Crystal & Space group & Case & Method & Remark & Activation energy for Hf-vacancy-mediated diffusion at equilibrium under Hf-rich conditions, referenced to the most stable site [eV] & Activation energy for N-vacancy-mediated diffusion at equilibrium under Hf-rich conditions, referenced to the most stable site [eV] & Activation energy for Hf-vacancy-mediated diffusion at equilibrium under N-rich conditions, referenced to the most stable site [eV] & Activation energy for N-vacancy-mediated diffusion at equilibrium under N-rich conditions, referenced to the most stable site [eV] \\
\hline
hafnium nitride (HfN) & Fm$\bar{3}$m, No. 225 & Pt dissolved, rich limits from the elemental reference phases or the onset of spontaneous vacancy formation, neglecting secondary compound phases & PBEsol on r²SCAN geometries & the same calculation in r2SCAN missed its lab check & 6.79 & 3.42 & 2.96 & 7.17 \\